DFT results

compound & symmetry & functional & remark & ΔE$_{mix}$ vs. P6322 BaAl$_{2}$O$_{4}$ and P6322 BaGa$_{2}$O$_{4}$ [meV/atom] \\
\hline
hexagonal BaAlGaO$_{4}$ & P6$_{3}$ & SOGGA11 & doubtful: the cell and its end members may not have kept one structure & 2.752 \\
Ba2Al3GaO8 & P3 & LAK & doubtful: it includes the strain energy of another functional's geometry & 2.118 \\